DFT results

PBE+D3(BJ) run on Ga3AlP4 in Pmm2, -1% uniaxial strain along [001] finished: hole conductivity effective mass (directional harmonic mean) = 0.254 m₀, energy relative to the unstrained structure = 0.584 meV atom⁻¹, σ_uniaxial (tensile > 0) = -0.876 GPa